Calculated properties

crystal, functional, remark, result
single Al atom on freestanding 1H-MoTe₂ monolayer with an Te divacancy formed by removing the top and bottom Te atoms of one column, r2SCAN+rVV10, this method missed its lab check; may not be converged, "saddle-point energy for permeation relative to the free atom -2.55 eV; transition-state energy of through-layer migration, bulk aluminum as reference 1.18 eV; energy relative to an adatom on the pristine sheet at the transition state for passing through -1.09 eV"
one Bi atom on free-standing monolayer InSe with one Se vacancy in the upper face, HSE06+rVV10 on r2SCAN+rVV10 geometries, the same calculation in r2SCAN+rVV10 missed its lab check; the path crosses beside the opening; may not be converged, saddle-point energy for permeation relative to the free atom 0.55 eV; energy relative to an adatom on the pristine sheet at the transition state for passing through 0.88 eV
isolated Ir atom on substrate-free 1H-WS₂ single layer with a same-side S vacancy pair on nearest-neighbour sites of the upper face, r2SCAN+rVV10, "this method missed its lab check; the highest hop lies on one face, not in the crossing", "saddle-point energy for permeation relative to the free atom -1.71 eV; transition-state energy of through-layer migration, bulk iridium as reference 5.87 eV; energy relative to an adatom on the pristine sheet at the transition state for passing through 1.10 eV"
single V atom on freestanding pristine monolayer 1T-HfS₂, HSE06+rVV10 on r2SCAN+rVV10 geometries, the same calculation in r2SCAN+rVV10 missed its lab check; the saddle is unconfirmed; an electronic state is unsure; may not be converged, saddle-point energy for permeation relative to the free atom 0.05 eV
one Cl atom on free-standing pristine monolayer 1H-WS2, HSE06-D3(BJ) on r2SCAN+rVV10 geometries, "r2SCAN+rVV10 missed the one such barrier measured; partly strain, at r2SCAN+rVV10's lattice constant", saddle-point energy for passage through the sheet relative to the isolated atom 7.61 eV; energy relative to ½ Cl2 (at the transition state for passing through) 8.93 eV
"W/1H-MoSe₂ monolayer with one upper-face Se monovacancy (one W atom, no substrate)", HSE06+rVV10 on r2SCAN+rVV10 geometries, the same calculation in r2SCAN+rVV10 missed its lab check, saddle-point energy for permeation relative to the free atom -1.37 eV; energy relative to an adatom on the pristine sheet at the transition state for passing through 0.19 eV
lone potassium atom on a free-standing one-layer GaS membrane with one missing S atom in the top face, rev-vdW-DF2 on r2SCAN+rVV10 geometries, the same calculation in r2SCAN+rVV10 missed its lab check; may not be converged, saddle-point energy for permeation relative to the free atom 1.23 eV; energy relative to an adatom on the pristine sheet at the transition state for passing through 2.37 eV
one Ni atom on free-standing monolayer 1H-MoSe2 with a vacancy of one Mo and three of its Se neighbours (cut from the upper face), rev-vdW-DF2 on r2SCAN+rVV10 geometries, the same calculation in r2SCAN+rVV10 missed its lab check; the top is a crossing of two electronic states, saddle-point energy for permeation relative to the free atom -5.03 eV; energy relative to an adatom on the pristine sheet at the transition state for passing through -2.02 eV
"V single atom on pristine InSe monolayer, free-standing", r2SCAN+rVV10, "this method missed its lab check; the highest hop lies on one face, not in the crossing", "saddle-point energy for permeation relative to the free atom -1.30 eV; transition-state energy of through-layer migration, bulk vanadium as reference 3.61 eV"
individual Re atom on a free-standing 1H-TaS₂ membrane with a single-atom Ta vacancy, rev-vdW-DF2, the same calculation in r2SCAN+rVV10 missed its lab check; the top is a crossing of two electronic states; a second code binds it more weakly, saddle-point energy for permeation relative to the free atom -6.71 eV
single Ca atom on freestanding pristine monolayer 1T-HfS₂, rev-vdW-DF2 on r2SCAN+rVV10 geometries, the same calculation in r2SCAN+rVV10 missed its lab check; may not be converged, saddle-point energy for permeation relative to the free atom 1.40 eV
single Ta atom on freestanding pristine monolayer MoS₂ in the 1H phase, HSE06+rVV10 on r2SCAN+rVV10 geometries, the same calculation in r2SCAN+rVV10 missed its lab check, saddle-point energy for permeation relative to the free atom -1.47 eV